Computed values

DFT (PBEsol) run on ordered Sn0.75Ge0.25O, freestanding sheet (remark: doubtful: the cell and its end members may not have kept one structure) finished: mixing energy relative to isostructural SnO and GeO sheets = -1.219 meV/atom
r2SCAN meta-GGA run on ordered Sn0.5Ge0.5O, freestanding sheet (remark: doubtful: the cell and its end members may not have kept one structure) finished: mixing energy relative to isostructural SnO and GeO sheets = -10.22 meV/atom